A Si atom (bonded to 4 Si at 2.33 to 2.48 Å; 2.6 Å from the defect's centre; 3.6 Å into the Si from the interface) at interstitial H (charge -1; 2.5 Å into the Si from the interface) in a stack of model structure 2 for the SiO2-on-Si(001) system was studied in HSE06 ΔSCF (remark: atoms' shifts narrowly missed their lab check; one small model of the interface; the frozen core made Si's shifts 12% too large in test molecules), where its Si 2p core-level shift (CLS) referenced to the same atom in the defect-free cell equals -0.83 eV.
A Si atom (bonded to 2 O at 1.61 to 1.68 Å and 1 C at 1.88 Å; 1.5 Å from the defect's centre; 1.1 Å into the amorphous SiO2 from the interface at the C face (000-1) of 4H-SiC) at an O vacancy (charge 0; 1.7 Å into the amorphous SiO2 from the interface at the C face (000-1) of 4H-SiC) in a stack of SiO2 on the polar faces of 4H-SiC was studied in r²SCAN ΔSCF on HSE06 geometries (remark: atoms' shifts narrowly missed their lab check; one small model of the interface; the frozen core made Si's shifts 12% too large in test molecules), where its Si 2p core-level shift (CLS) referenced to the same atom in the defect-free cell equals -0.78 eV.